First-principles data

Task: estimate the HSE06 result for PtSSe (space group P63mc).
Answer: theoretical band gap 0.98 eV